LiCoO2 (Fd-3m): theory against experiment

Lattice constant a: measured: 8.002 Å (LT, cubic spinel-type) | calculated: PBE+U 8.043 Å